[LDA] Sc₄InGaN₂ [P-6m2, #187]: D(E) averaged from about 0.4 eV below to about 0.4 eV above EF = 0.537 states/eV per atom
[HSE] Ti₃TaAl₈ [Amm2, #38], neutral titanium-site vacancy (VTi) (site 2 of 3), 36-atom cell: D(E) averaged from about 0.4 eV below to about 0.4 eV above EF = 0.311 states/eV per atom
[HISS] TiVN [P3m1, #156], neutral titanium-site vacancy (v_Ti), 27-atom cell: D(E) averaged from about 0.4 eV below to about 0.4 eV above EF = 0.220 states/eV per atom
[GGA-PBEsol] Hf₃VC₂As₂ [P3m1, #156], neutral hafnium-site vacancy (v_Hf) (site 3 of 3), 32-atom cell: D(E) averaged from about 0.4 eV below to about 0.4 eV above EF = 0.462 states/eV per atom
[GGA-PBEsol] hexagonal MnCoGe [P6₃/mmc, #194], substitutional aluminum impurity at the germanium site (AlGe), 1 in 12: D(E) averaged from about 0.4 eV below to about 0.4 eV above EF = 0.784 states/eV per atom, spin polarization near EF = -11.50 %, total magnetization of the cell = 34.78 μB, maximum spin magnetic moment on a single atom = 2.542 μB
[HSE06+D3(BJ)] TaPt₂SSe₅ [P3m1, #156], substitutional antimony impurity at the sulfur site (SbS), 1 in 4: D(E) averaged from about 0.4 eV below to about 0.4 eV above EF = 0.214 states/eV per atom
[r²SCAN] Sr₃Pd₄Sb₄ [Immm, #71], neutral palladium-site vacancy (VPd) (3-fold site), 33-atom cell: D(E) averaged from about 0.4 eV below to about 0.4 eV above EF = 0.455 states/eV per atom
[LDA] MgLaCu₂Ga₂ [C2/m, #12]: D(E) averaged from about 0.4 eV below to about 0.4 eV above EF = 0.548 states/eV per atom
[GGA-PBEsol] Mg₁₅Bi [P-6m2, #187], substitutional lithium impurity at the magnesium site (LiMg) (site 2 of 5), 1 in 30: D(E) averaged from about 0.4 eV below to about 0.4 eV above EF = 0.436 states/eV per atom
[r2SCAN+D3(BJ)] TaS2 [R-3m], F substituting for S (site 1 of 2), 1 in 16: D(E) averaged from about 0.4 eV below to about 0.4 eV above EF = 0.451 states/eV per atom
[rev-vdW-DF2] BaMg6Ga4 [P-6m2], neutral Ga vacancy (9-fold site), 33-atom cell: D(E) averaged from about 0.4 eV below to about 0.4 eV above EF = 0.353 states/eV per atom
[rev-vdW-DF2] ZrNbMo [Imma, #74], neutral molybdenum antisite on the zirconium site (MoZr), 36-atom cell: D(E) averaged from about 0.4 eV below to about 0.4 eV above EF = 0.980 states/eV per atom
[GGA-PBEsol] BeAg₂SnSe₄ [I-42m, #121], substitutional copper impurity at the beryllium site (CuBe), 1 in 4: D(E) averaged from about 0.4 eV below to about 0.4 eV above EF = 0.280 states/eV per atom
[HSE] HfPtNi₄ [F-43m, #216]: D(E) averaged from about 0.4 eV below to about 0.4 eV above EF = 0.569 states/eV per atom
[GGA-PBEsol] Zr₂C [C2/m, #12]: D(E) averaged from about 0.4 eV below to about 0.4 eV above EF = 0.563 states/eV per atom
[r²SCAN] Pt₃B [P222₁, #17]: D(E) averaged from about 0.4 eV below to about 0.4 eV above EF = 0.435 states/eV per atom